DFT results

crystal; symmetry; method; result
SrCoSi; P4/nmm, No. 129; HSE12s; density of states within about 0.2 eV of the Fermi level 0.399 states/eV per atom
Ba3Zn3AsP2H3; R3, No. 146; r2SCAN+D3(BJ); electron effective mass 0.21 electron masses